According to B2GP-PLYP-D3(BJ)//ωB97X-D3(BJ), gaseous ZnCl(OPh) (name: chloro(phenoxo)zinc) (remark: not checked against measurements) has a vertical ionization energy of 8.35 eV, an adiabatic ionization energy of 8.09 eV, a vertical electron affinity of 0.16 eV, an adiabatic electron affinity of 1.18 eV and an anion vertical detachment energy of 2.59 eV.

At the CCSD(T)//ωB97X-D3(BJ) level, the gas-phase dissociative ionization e⁻ + Ag(allyl) → Ag + allyl⁺ + 2 e⁻ (remark: not checked against measurements) shows a thermochemical threshold energy at 0 K of 9.42 eV.

According to rev-vdW-DF2, a coherent epitaxial Au film on Pt(100) (remark: the same calculation in r2SCAN+rVV10 missed its lab check on wetting) has an energy per atom to add monolayer 1 from the unstrained bulk metal (negative if it wets) of -0.41 eV, an energy per atom to add monolayer 2 from the unstrained bulk metal of -0.04 eV, an energy per atom to add monolayer 3 from the unstrained bulk metal of 0.00 eV, a change in surface energy from the first monolayer, against the bulk metal of -0.84 J/m², a binding energy per atom of the first monolayer against free atoms (positive if bound) of 3.78 eV and an energy per atom to bury the first monolayer under the substrate's top layer of 0.60 eV.

According to r²SCAN + harmonic transition-state theory, a near-interface Ga dangling bond with three N back-bonds at SiO2 on both polar faces of Al0.25Ga0.75N (0.6 Å into the Al0.25Ga0.75N from interface 1, the metal face, (0001), of Al0.25Ga0.75N against SiO2, total charge +1, reaction: Ga-H + H on an anion → bare Ga + H2) (remark: one path at one site in one model; the reactants have a lower arrangement; only H's modes are counted, with one too many at the saddle; no tunnelling; not checked against measurements) has a kinetic isotope effect on the forward rate, hydrogen over deuterium (at 125 °C) of 2.3 and a kinetic isotope effect on the forward rate, hydrogen over deuterium (at 400 °C) of 1.5.

According to transition-state theory on optB88-vdW//r²SCAN+rVV10, tetrakis(dimethylamido)hafnium adsorbed on a full inhibitor layer of acetic acid (bound by AcOH + OH* → C2H3O2* + H2O; 3.8 per nm²), less one molecule per cell, on amorphous-like RuO2 layer on Ru(0001) with 3.8 surface OH per nm² (modelling Ru's native oxide) (1.57 nm² cell) (remark: not checked against measurements; a better pose may have been missed; its electronic state is in doubt; one patch of a glass that a learned potential made; the reference layer relaxed to a lower form; with estimated vibrations) has a Arrhenius activation energy of molecular desorption (250 °C) of 1.18 eV, a log10 of the rate constant of molecular desorption in s⁻¹ (150 °C) of 5.0, a log10 of the rate constant of molecular desorption in s⁻¹ (250 °C) of 7.7 and a log10 of the rate constant of molecular desorption in s⁻¹ (350 °C) of 9.5.

At the PBEsol ΔSCF on r²SCAN geometries level, an As–C defect pair (As(Si)–C(i)) in diamond cubic silicon (charge +1, atom: As with 4 Si at 2.39 to 2.42 Å, part of the defect) (remark: such values missed their lab check; one k-point can split like atoms by about 0.3 eV) shows a core-level As 3d binding-energy shift (relative to As on Si's site at charge +1) of -0.25 eV.

According to r²SCAN on HSE06 geometries, a C–H defect pair (C(Al)–H(i)) in α-alumina (space group R-3c, No. 167) (charge +1, spin 1/2, about C1 symmetry, nucleus: Al with 6 O at 1.76 to 2.17 Å, 3.14 Å from the atom with the most spin) (remark: this charge is never the stable one; the isotropic part lacks core polarization) has an isotropic ²⁷Al hyperfine coupling a of 14.7 MHz and an axial ²⁷Al hyperfine coupling b (A∥ = a + 2b) of 1.44 MHz.

According to r²SCAN ΔSCF on HSE06 geometries, an In atom (bonded to 3 O at 2.08 to 2.16 Å and 1 N at 2.16 Å; bonded to the added N; 6.0 Å into the amorphous InGa3Zn2O8 from the interface) at an O vacancy with added N (charge -1; 6.2 Å into the amorphous InGa3Zn2O8 from the interface) in a stack of amorphous HfO2 on amorphous InGa3Zn2O8 (remark: atoms' shifts narrowly missed their lab check; one small model of the interface; includes a wider rearrangement of the stack) has a core-level In 3d binding-energy shift (relative to the mean line inside the amorphous InGa3Zn2O8 without the defect) of -0.07 eV.

At the HSE06 on r²SCAN+rVV10 geometries level, tetragonal (P42/nmc) HfO2 with Ni on 6.25% of the cation sites and compensating vacancies on 3.12% of the O sites (stress-free, one quasi-random Hf30Ni2O62 cell) (remark: not checked against measurements; the tetragonal cell is distorted, and is tetragonal only on average) shows a highest filled level relative to the polar Pca21 phase's (aligned at the anions) of 0.09 eV and a lowest empty level relative to the polar Pca21 phase's (aligned at the anions) of 0.57 eV.

According to transition-state theory on optB88-vdW//r²SCAN+rVV10, bis(acetylacetonato)dicarbonylruthenium adsorbed on β-Si3N4(0001) with 6.0 OH/nm² and 6.0 NH/nm² (1.50 nm² cell) (remark: not checked against measurements; the slab has a lower form) has a Arrhenius activation energy of molecular desorption (250 °C) of 0.97 eV, a log10 of the rate constant of molecular desorption in s⁻¹ (150 °C) of 8.0, a log10 of the rate constant of molecular desorption in s⁻¹ (250 °C) of 10.3, a log10 of the rate constant of molecular desorption in s⁻¹ (350 °C) of 11.7 and a log10 of the rate constant of molecular desorption in s⁻¹ (450 °C) of 12.8.

At the r²SCAN+rVV10 level, a C atom (in C4H11NSi; bonded to 2 H and Si) of the adsorbed product of the step O-SiMe2(NMe2)* + H → O-SiMe(NMe2)(CH2)* + H2 (earlier: SiMe2(NMe2)2 binds at O-H and loses NMe2 as HNMe2) on α-cristobalite SiO2(101) with 4.9 single silanols per nm² (coverage 0.61 per nm²) (remark: the product may have lower forms) shows a bond length C-H of 1.09 Å, a bond length C-Si of 1.83 Å and a height above the adsorbate-free surface's top heavy atom of 2.7 Å.

At the r²SCAN with semicore states level, an O atom (bonded to 2 In and 2 Ga at 1.86 to 2.51 Å) in amorphous mixed oxide of indium, gallium and zinc in the atomic proportions 3:2:1 (defect-free, quenched sample 1) (remark: such values missed their lab check; a learned potential made the glass) shows a quadrupole coupling C_Q of ¹⁷O of 3.61 MHz.

At the r2SCAN level, Al divacancy in cubic aluminum (Al) (space group Fm-3m, No. 225) (remark: this method missed its lab check on diffusion in compounds, but not in pure metals) shows a formation energy of 1.45 eV.

According to ωB97M-V//ωB97X-D3(BJ), gaseous GeMe2Br2 (name: dibromodimethylgermane) has a Br 4p share of the extra electron's orbital in the relaxed anion of 33 %, a Ge 4p share of the extra electron's orbital in the relaxed anion of 32 %, a Ge 4s share of the extra electron's orbital in the relaxed anion of 20 %, a C 2p share of the extra electron's orbital in the relaxed anion of 7 % and a root-mean-square radius of the extra electron's orbital in the relaxed anion of 2.3 Å.

At the ωB97M-V//ωB97X-D3(BJ) level, gaseous HOBr (name: hypobromous acid) (remark: not checked against measurements) shows a vertical ionization energy of 10.63 eV, an adiabatic ionization energy of 10.47 eV, a vertical electron affinity of 0.13 eV, an adiabatic electron affinity (the anion is in loosely held pieces) of 1.86 eV and an anion vertical detachment energy (the anion is in loosely held pieces) of 3.94 eV.

At the optB88-vdW//rev-vdW-DF2 level, the reaction CCHCHCO* + O* → CCCHCO* + OH* on W(110) (remark: not checked against measurements) shows a reaction energy (each species adsorbed separately) of 1.38 eV.

At the vdW-DF2 level, SiH3Cl adsorbate on the clean (111) surface of copper (coverage 1.14 per nm², intact) (remark: the same calculation in r2SCAN+rVV10 missed its lab check; at best metastable, as a reacted form is lower in r2SCAN+rVV10) shows an adsorption energy (negative if bound) of -0.21 eV.

According to LDA on rescaled PBEsol geometries, the A step (close-packed, with a square microfacet) on the (111) surface of cobalt disilicide (CoSi2) (fluorite structure, unreconstructed, terrace ending in a whole Si-Co-Si layer, one layer high, from the vicinal (112) surface with terraces 8.7 Å wide, third lowest-energy edge termination in PBEsol at midway chemical potentials, whose least coordinated atom is Co with 4 neighbours, with 1 fewer Si atom per period than the crystal and its terraces would have) (remark: such dipoles came out smaller than the few measured ones) has a step dipole moment per period (positive if it lowers the work function) of 0.544 D.

According to HSE06 on r²SCAN geometries, a Zn atom (neighbours O at 2.01, 2.07 and 2.11 Å; H at 1.70 Å; nearest metal Zn at 2.61 Å; 1.7 Å from the defect) at an O vacancy holding one H (charge 0; as H on metal; the missing O was bonded to 4 Zn; nearest metals Zn at 1.7 Å, Zn at 2.1 Å, Zn at 2.2 Å, Zn at 2.7 Å and Ga at 3.2 Å) in a-Ga-Zn-O (cation ratio Ga:Zn = 1:5) (remark: a learned potential made the glass; it may ionize in a larger cell; this form is never the stable one in HSE06) has a net s spin on the atom (in its PAW sphere) of 0.027 electrons, a net p spin on the atom (in its PAW sphere) of 0.030 electrons and a net d spin on the atom (in its PAW sphere) of 0.011 electrons.

According to ωB97M-V//r²SCAN+rVV10, the reaction triazole → C2H2N3* + H* (by N-H scission; triazole = 1,2,4-triazole) on a-HfO2 (6.7 OH/nm²) (1.19 nm² cell) (remark: not checked against measurements; one patch of a glass that a learned potential made) has a reaction energy (from the separated reactants to the adsorbed products) of -1.22 eV.

According to PBE0-D3(BJ)/SMD//B3LYP-D4, the aqueous cleavage of the Si-O bond of Si(OH)F2-OSiH3 (a cluster model of SiO2) by NH2OH (by its O) (3 further explicit waters, etchant at 1 mol/L, associative path) (remark: this method missed its lab check) has a Gibbs energy of the reactant complex relative to the separated reactants (25 °C) of 2.1 kJ/mol, a Gibbs energy of the first transition state relative to the separated reactants (Si-O forms, 25 °C) of 24.4 kJ/mol, a Gibbs energy of the first intermediate relative to the separated reactants (adduct, 25 °C) of 0.2 kJ/mol, a Gibbs energy of the second transition state relative to the separated reactants (Si-O forms, 25 °C) of 44.5 kJ/mol, a Gibbs energy of the second intermediate relative to the separated reactants (adduct, 25 °C) of 34.1 kJ/mol and a Gibbs energy of the third transition state relative to the separated reactants (3 H transfers, 25 °C) of 59.8 kJ/mol.

According to PBEsol, Co substituting for Al at the Σ5 (310)[001] symmetric tilt grain boundary in CsCl-type NiAl (one solute atom per 0.78 nm²) (remark: not checked against measurements) has a Rice-Wang change in the work of separation per solute atom (negative if embrittling) (solute left where the cleavage finds it) of 0.64 eV.

At the CCSD(T)//ωB97X-D3(BJ) level, the gas-phase dissociative ionization e⁻ + Al(vinyl) → Al + C2H3⁺ + 2 e⁻ (remark: not checked against measurements) shows a thermochemical threshold energy at 0 K of 12.04 eV.

At the ωB97M-V//ωB97X-D3(BJ) level, the fragmentation pathway [RuF6]⁺ → RuF5 + [F]⁺ (gas phase) (remark: not checked against measurements; a ground state's spin is unsure; the ion may have a lower form) shows a dissociation energy at 0 K of 5.23 eV.

According to HISS, an O vacancy near the interface of Si4O5N2 on Si(001) (4.3 Å into the amorphous Si4O5N2 from interface 1, at a site bonded to 2 Si) (remark: one site in one model; a metastable level in HSE06; the same calculation in HSE06 missed its lab check) has a transition level above valence band of Si (+2/+1) of 0.04 eV.

According to r²SCAN + T-matrix and Boltzmann transport, Cr at the Ga position (Cr(Ga)) in β-gallium oxide (space group C2/m, No. 12) (octahedral Ga site, neutral, 3 unpaired electrons, 1e20 defects/cm³, 300 K, relaxation-time approximation) (remark: this method missed its lab check; leaves out scattering by the defect's spin or reorientation) has a phonon frequency (below which 50% of the heat is carried) of 2.3 THz and a phonon mean free path (below which 50% of the heat is carried) of 83 nm.

According to r²SCAN+rVV10, the etch step *SnF + *O + HF(g) + HF(g) → *SnF-F + *O-H + HF(g) (HF splitting its H-F bond over SnF and O, with a second HF as the proton's relay) on fluorinated rutile SnO2(110), with 4.7 terminal F and 4.7 bridging F per nm² (1.29 nm² cell) (remark: sensitive to the slab's thickness; the saddle covers only a later part of the step) has a calculated gap of the thin slab with its surface states (at the transition state) of 2.07 eV.

According to RPBE ΔSCF on r²SCAN+rVV10 geometries, an F atom (in F4W; bonded to W; one of 2 alike) of reacted WF6 (split into F4W (on Al and Ru) and 2 × F (on Al and Ru)) on bare RuAl (110) substrate (coverage 1.00 per nm²) (remark: not checked against measurements; other products may be lower) has a core-level F 1s binding-energy shift (relative to F bonded to W in gaseous WF6, after adding the adsorbate-free surface's work function) of -3.87 eV.

According to r2SCAN, As at the Al position (As(Al)) in w-aluminum nitride (in its lowest form at each charge) (remark: not checked against measurements) has a transition level above valence band (+2/0) of 2.63 eV, a pressure coefficient of the transition level's height above the valence band (+2/0) of 19 meV/GPa and a pressure coefficient of the transition level's depth below the conduction band (+2/0) of 23 meV/GPa.

At the r²SCAN+rVV10 level, a free-standing (110) film of 4 cation layers cut from tetragonal (P42/nmc) ZrO2 (indexed on a 3.6 × 3.6 × 5.2 Å cell, with 2 × (O replaced by 2 F) on each face per 26 Å² cell) (remark: not checked against measurements; the film left that phase as it relaxed, and what it became depends on the search) shows an excess stress per face along the cell's 5.08 Å edge (positive if tensile) of -3.39 N/m, an excess stress per face perpendicular to the cell's 5.08 Å edge (positive if tensile) of -5.50 N/m and a magnitude of the shear excess stress per face along the cell's 5.08 Å edge of 0.00 N/m.

At the ωB97M-V//PBE0-D3(BJ) level, the gas-phase reaction NbF → Nb + F (remark: not checked against measurements; spin-orbit coupling is treated only roughly) shows a bond dissociation enthalpy at 298 K of 565.4 kJ/mol, a Gibbs energy of reaction at 298 K and 1 bar of 537 kJ/mol, a Gibbs energy of reaction at 500 K and 1 bar of 516 kJ/mol and a Gibbs energy of reaction at 700 K and 1 bar of 495 kJ/mol.

At the r2SCAN level, slip by 1/2[1-10] on (111) in cubic gallium antimonide (GaSb) (space group F-43m, No. 216) (in the shuffle set, under 2% compressive biaxial strain in the plane) (remark: not checked against measurements) shows a unstable stacking fault energy (relaxed only along the normal) of 1012 mJ/m², a fraction of the slip at the energy's maximum (relaxed only along the normal) of 0.5 and a greatest restoring stress (relaxed only along the normal) of 8.37 GPa.